Computed values

## orthorhombic ZnBaS2(1 0 1) slab (Pnma), terminated by Zn over Ba, from the bulk band edges
HSE results
electron affinity: 2.5 eV

## chalcopyrite BeGeAs2(0 0 1) slab, terminated by half a plane of As over BeGe, from the bulk band edges
r²SCAN results
electron affinity: 4.4 eV

## tetragonal ordered Cd0.5Zn0.5Se(1 0 1) slab (I-42d), terminated by half a plane of Se over Zn, from the bulk band edges
HSE results
electron affinity: 4.9 eV

## monoclinic lithium bisulfate(0 1 0) slab (P21/c), terminated by Li (out of LiO) over O (out of LiO) and O, from the bulk band edges
HSE results
electron affinity: 0.6 eV

## monoclinic Bi4Sb2S9(1 1 -2) slab (C2/c), terminated by 3 S over 3 S and Bi4Sb2, from the bulk band edges
r²SCAN+rVV10 results
electron affinity: 3.8 eV

## Cs2KCoF6 (Immm), (001) surface, ending in half a plane of Cs over F, from the bulk band edges
HSE results
electron affinity: 2.7 eV

## trigonal CaSiTeO6(11-20) slab (P312), terminated by O over O and O, from the bulk band edges
r²SCAN results
electron affinity: 4.0 eV

## Sm3InS6 (Pnnm), (010) surface, ending in half a plane of In over S, from the bulk band edges
r²SCAN results
remark: 4f levels left out
electron affinity: 5.2 eV

## trigonal Al12CaSi4O27(11-22) slab (P-3), terminated by O (out of 3 O) over half a plane of O, 2 O (out of 3 O) and O, from the bulk band edges
r²SCAN results
electron affinity: 1.7 eV

## orthorhombic ZnSiAsP(0 0 1) slab (I212121), terminated by half a plane of As over ZnSi, from the bulk band edges
r²SCAN results
electron affinity: 4.2 eV

## rhombohedral ScRbO2(10-11) slab (R-3m), terminated by half a plane of Rb over O, from the bulk band edges
HSE results
electron affinity: -1.9 eV

## apatite-type pentastrontium chloride tris(phosphate), (10-10) facet, terminated by half a plane of Sr over O, from the bulk band edges
r²SCAN results
electron affinity: -0.8 eV

## vacancy-ordered double perovskite cesium hexachlorotellurate(IV), (1 1 0) facet, terminated by half a plane of Cl over Cs2TeCl2, from the bulk band edges
r²SCAN+rVV10 results
electron affinity: 3.9 eV

## monoclinic AlSr3N3(1 0 -1) slab (P21/c), terminated by 2 Sr over SrAl, from the bulk band edges
HSE results
electron affinity: -0.7 eV

## monoclinic Bi2BaB4O10(1 0 -2) slab (P21/c), terminated by O over B, from the bulk band edges
HSE results
electron affinity: 1.6 eV

## trigonal Ag2CaBaAs2(01-12) slab (P-3m1), terminated by Ag over As, from the bulk band edges
r²SCAN+rVV10 results
electron affinity: 2.6 eV

## orthorhombic LaAsS3(0 1 0) slab (Pna21), terminated by S over 2 S, from the bulk band edges
HSE results
electron affinity: 3.0 eV

## tetragonal Pd4Ti2HfSb4(1 0 1) slab (I-42m), terminated by half a plane of Sb over Pd, from the bulk band edges
r²SCAN results
electron affinity: 3.9 eV

## cubic caesium cobaltinitrite(1 1 1) slab (Fm-3), terminated by half a plane of Cs over 3 O, from the bulk band edges
r²SCAN+U results
electron affinity: 2.2 eV

## rhombohedral PdSr4O6(10-11) slab (R-3c), terminated by O over 2 Sr, from the bulk band edges
HSE results
electron affinity: 0.9 eV

## ZnInAsTe (R3m), (11-20) surface, ending in ZnInAsTe over ZnInAsTe, from the bulk band edges
HSE results
electron affinity: 4.4 eV

## tetragonal BeZnSi2N4(1 0 2) slab (I-4), terminated by N over ZnBeSi2N3, from the bulk band edges
HSE results
electron affinity: 2.5 eV

## orthorhombic potassium calcium bromide(0 1 0) slab (Pnma), terminated by half a plane of KBr over Br, from the bulk band edges
r²SCAN+rVV10 results
electron affinity: 1.4 eV

## trigonal SrAs2O6(10-11) slab (P-31m), terminated by 2 O over As, from the bulk band edges
r²SCAN results
electron affinity: 3.6 eV

## tetragonal PtSm2BaO5(1 0 1) slab (P4/mbm), terminated by Sm over 2 O, from the bulk band edges
HSE results
remark: 4f levels left out
electron affinity: 1.0 eV

## K2NaGaP2 (Ibam), (011) surface, ending in P over K, from the bulk band edges
HSE results
electron affinity: 1.9 eV

## monoclinic Al2Ba3Se6(1 1 -1) slab (C2/c), terminated by Se over Ba, from the bulk band edges
HSE results
electron affinity: 1.9 eV

## tetragonal barium copper sulfide fluoride(1 0 0) slab (P4/nmm), terminated by BaCuSF over BaCuSF, from the bulk band edges
r²SCAN results
electron affinity: 1.2 eV

## orthorhombic strontium pyroantimonate(1 1 0) slab (Imma), terminated by half a plane of O over O and 2 O, from the bulk band edges
HSE results
electron affinity: 4.1 eV

## tetragonal Fe2Sr3O5Cl2(0 0 1) slab (I4/mmm), terminated by Cl over Sr, from the bulk band edges
r²SCAN+U results
electron affinity: 3.4 eV

## C10H8CoN6O4S2 (P-1), (111) surface, ending in H over CHO, CN (out of CHN) and CHN, from the bulk band edges
HSE results
electron affinity: 3.3 eV

## cubic Mg4P6ON12(2 1 1) slab (I-43m), terminated by half a plane of N over N, from the bulk band edges
r²SCAN results
electron affinity: 2.2 eV